{"formula": "gas-phase ligand exchange Pt(CH3)2(cod) + Al(N(CH3)2)3 → Pt(N(CH3)2)(CH3)(cod) + Al(N(CH3)2)2(CH3)", "case": "cod: 1,5-cyclooctadiene", "xc": "PW6B95-D3(BJ) on a saddle from the learned potential OrbMol-v2", "remark": "not checked against measurements; DFT didn't confirm this saddle", "singlet transition-state energy without ZPE relative to the free reactants [kJ/mol]": -8.6}
{"formula": "oxidative addition Ir(CH₂CHCH₂)(CO)₃(g) + SiH₄(g) → IrH(CH₂CHCH₂)(SiH₃)(CO)₃(g)", "xc": "PBE0-D3(BJ) on a saddle from the learned potential OrbMol-v2", "remark": "not checked against measurements; DFT didn't confirm this saddle", "singlet transition-state energy without ZPE relative to the free reactants [kJ/mol]": 38.2}
{"formula": "gas-phase protolysis Ti(N(CH3)2)3Cp + HCl → Ti(N(CH3)2)3Cl + CpH", "xc": "ωB97M-V on a saddle from the learned potential OrbMol-v2", "remark": "not checked against measurements; DFT didn't confirm this saddle", "singlet transition-state energy without ZPE relative to the free reactants [kJ/mol]": 100.9}
{"formula": "the gas-phase oxygen transfer IrH(CO)3 + N2O → IrH(O)(CO)3 + N2", "xc": "ωB97M-V on a saddle from the learned potential OrbMol-v2", "remark": "not checked against measurements; DFT didn't confirm this saddle", "singlet transition-state energy without ZPE relative to the free reactants [kJ/mol]": 197.9}